- m-hafnium oxide, (S_O–Ti_Hf) defect complex, charge -2, spin 1, on the O site with 3 Hf at a mean 2.08 Å, about C1 symmetry, nucleus: O with 3 Hf at 2.10 to 2.19 Å and 1 Ti at 2.28 Å, 2.28 Å from the atom with the most spin: DD-PBE0 on HSE06 geometries ¹⁷O Fermi contact term 1.78 MHz, electron–nuclear dipolar coupling constant T for ¹⁷O (A∥ = A_iso + 2T) -0.58 MHz, spin density integrated over the atom's Voronoi cell 0.029 electrons